formula	symmetry	case	functional	result	experiment
I1 Ir1 Te1	P3m1	-	r2SCAN+D4	density 8.77 g/cm³; energy above competing phases 57 meV/atom	-
I6 La2 Sr1	Fmmm	-	r2SCAN+rVV10	density 5.61 g/cm³; energy above competing phases 72 meV/atom; cohesive energy 3.80 eV/atom; states at Fermi level 0.19 per eV per atom	-
CuInP2Se6	P-31c	-	r2SCAN meta-GGA	density 4.81 g/cm³; energy above competing phases 15 meV/atom; cohesive energy 3.12 eV/atom	-
KMo2F7	Fm-3m	-	r2SCAN+U	density 4.33 g/cm³; energy above competing phases 287 meV/atom	-
K$_2$PdCl$_4$ (potassium tetrachloropalladate(II))	P4/mmm	-	r2SCAN+rVV10	density 2.76 g/cm³; energy above competing phases -47 meV/atom; cohesive energy 3.31 eV/atom	density = 2.67 g/cm³ (298 K)
C4 Cu1 N3	C2/c	-	r2SCAN+rVV10	density 2.37 g/cm³; energy above competing phases 512 meV/atom; cohesive energy 5.67 eV/atom	-
Li1 Se2 Tl1 Zn1	P3m1	-	r2SCAN meta-GGA	density 6.01 g/cm³; energy above competing phases 28 meV/atom; cohesive energy 2.91 eV/atom	-
TmLuO3	R-3	-	r2SCAN meta-GGA	density 9.49 g/cm³; energy above competing phases 45 meV/atom	-
Ca1 H6 Y3	R-3m	-	r2SCAN meta-GGA	density 3.58 g/cm³; energy above competing phases 26 meV/atom; cohesive energy 3.54 eV/atom; states at Fermi level 0.27 per eV per atom	-
Gd2NCl3	C2/c	-	DFT (PBE)	density 5.24 g/cm³; energy above competing phases 8 meV/atom; cohesive energy 4.97 eV/atom	-
Mn3 Ti1 V1	P4/nmm	-	DFT (PBE)	density 7.19 g/cm³; energy above competing phases 92 meV/atom; cohesive energy 4.65 eV/atom; states at Fermi level 0.82 per eV per atom	-
Cs1 F4 Mn1	Pbam	-	r2SCAN+U+rVV10	density 4.50 g/cm³; energy above competing phases -21 meV/atom	-
Na3OsO6	P21	-	r2SCAN meta-GGA	density 4.63 g/cm³; energy above competing phases 52 meV/atom; cohesive energy 4.19 eV/atom	-
Bi3AlO6	R3	-	r2SCAN+D4	density 8.91 g/cm³; energy above competing phases 163 meV/atom	-
S8 Ti5	P-3m1	spin polarization neglected	r2SCAN meta-GGA	density 3.48 g/cm³; cohesive energy 5.22 eV/atom; states at Fermi level 0.735 per eV per atom	-
F6 Ge2 Mn1	Ibam	-	r2SCAN+U	density 3.67 g/cm³	-
Bi2 Pb2 S5	P-3m1	-	r2SCAN+rVV10	density 7.01 g/cm³; energy above competing phases 23 meV/atom; cohesive energy 3.49 eV/atom	Bi2 Pb2 S5 (cosalite, Pnma): density = 7.12 g/cm³ (calculated from unit cell, X-ray)
CsC$_2$N$_3$ (cesium dicyanamide)	P1	-	r2SCAN+rVV10	density 3.02 g/cm³; energy above competing phases 32 meV/atom; cohesive energy 5.35 eV/atom	-
MnWO4	I41/a	-	r2SCAN+U	density 7.25 g/cm³	MnWO4 (huebnerite, P2/c): density = 7.15 g/cm³
As1 Hf2 Li1 S3	P2$_1$/m	-	r2SCAN meta-GGA	density 5.89 g/cm³; energy above competing phases 19 meV/atom; cohesive energy 5.26 eV/atom	-
Ba1 La1 Mn2 O6	Fm-3m	-	r2SCAN+U	density 6.70 g/cm³; energy above competing phases 40 meV/atom; states at Fermi level 0.09 per eV per atom	-
MnPO$_4$·6H$_2$O	P1	-	r2SCAN+U+rVV10	density 2.29 g/cm³; energy above competing phases 35 meV/atom	-
PrMn2O5	Pbam	-	r2SCAN+U	density 5.80 g/cm³; energy above competing phases -71 meV/atom	density = 5.9 g/cm³ (X-ray)
Ag2 Ca1 O4	I4$_1$/a	-	DFT (PBE)	density 5.76 g/cm³; energy above competing phases -55 meV/atom; cohesive energy 3.75 eV/atom	-
Br10 Ce3 Cs1	Fm-3m	-	r2SCAN+U	density 4.87 g/cm³; energy above competing phases 37 meV/atom	-
Br3 C2 In1 O4	C2/m	-	r2SCAN+rVV10	density 3.27 g/cm³; energy above competing phases 96 meV/atom; cohesive energy 4.53 eV/atom	-
As1 Bi1 Mg2 O6	Cmcm	-	r2SCAN meta-GGA	density 5.44 g/cm³; cohesive energy 4.64 eV/atom	-
As4 Pa1 Rh6	P-6m2	-	r2SCAN meta-GGA	density 11.03 g/cm³; energy above competing phases 52 meV/atom; cohesive energy 5.22 eV/atom; states at Fermi level 0.67 per eV per atom	-
Ag2 Cs2 Sn1 Te4	Ibam	-	r2SCAN+rVV10	density 5.63 g/cm³; cohesive energy 3.01 eV/atom	-
Fe1 Os1 Sc4 Tl2	P4/mmm	spin polarization neglected	r2SCAN meta-GGA	density 8.94 g/cm³; cohesive energy 4.44 eV/atom; states at Fermi level 0.335 per eV per atom	-
NaBiPoI2	R3m	-	optB86b-vdW	density 6.38 g/cm³	-
In1 Na1 S2	R-3m	-	r2SCAN meta-GGA	density 3.99 g/cm³; energy above competing phases -72 meV/atom; cohesive energy 3.45 eV/atom	-